Simulation summary

NaHg2GaS4 (I-42m), lattice parameters set to AgHg2GaS4 values
functional: N12-SX
calculated bandgap: 2.0 eV

NbSi2C3 (P3m1)
functional: LDA
calculated bandgap: 0.0 eV

V2Sn (I4/mmm)
functional: r2SCAN
calculated bandgap: 0.0 eV

ordered Mg0.5Cd0.5Co (P4/mmm)
functional: PBEsol
remark: not the ground state
calculated bandgap: 0.0 eV

TiCo (Pm-3m), uniaxial [111] strain of -1.2%
functional: PBEsol
calculated bandgap: 0.0 eV
observed: unstrained TiCo (Pm-3m): band gap = 0 eV (a metal, no gap)

BiAt3 (R-3)
functional: DD-r2SCANH
calculated bandgap: 2.6 eV

CdInN (P4/nmm)
functional: HSE06
calculated bandgap: 0.0 eV

LaMnCoP2 (F222)
functional: PBEsol
calculated bandgap: 0.0 eV

NaIn2Cl3 (Immm)
functional: PBEsol
calculated bandgap: 1.5 eV

K2SI3Br3 (Fmm2), +0.8% (001) biaxial strain
functional: r2SCAN
calculated bandgap: 0.8 eV

Zn2Pd6B (Fm-3m)
functional: mBEEF
calculated bandgap: 0.0 eV

TiIr (P4/mmm), +3.6% shear strain between [001] and [100]
functional: HSE06
calculated bandgap: 0.0 eV
observed: unstrained TiIr (phase not stated): band gap = 0 eV (a metal, no gap)